Simulation summary

tetragonal MnOsAl4 (space group P4/mmm) by GGA-PBE => largest spin moment on one atom 1.890 μB
trigonal Hg2BeTe3 (space group P3m1) by GGA-PBEsol => bulk modulus 45 GPa
In2AlP3 (space group P3m1) by PET-MAD-S 1.6+D3(BJ) (machine-learned potential) => lowest optical phonon at the zone centre (negative if imaginary) 51.37 cm⁻¹
monoclinic InAlNSb (space group Pm), (001) plane strained biaxially by -0.8% by PBE+D3(BJ) => density of states within about 0.2 eV of the Fermi level 0.309 states/eV per atom, energy relative to the unstrained cell 1.014 meV/atom, mean in-plane stress, positive in tension -0.506 GPa